DFT results

At the r2SCAN level, GaIr2Zn [Fm-3m, cubic] (constrained to the ZnCo2Ga lattice) shows a mean nearest-neighbour distance of 2.456 Å and a mean bond length between the Ir site and its 8 nearest neighbours of 2.456 Å.

At the PBEsol level, AlF5Mn [Immm, orthorhombic] (+1.6% equibiaxial strain in (100)) (remark: without LO-TO splitting) shows a highest phonon wavenumber at q = 0 (without LO–TO splitting) of 690 1/cm.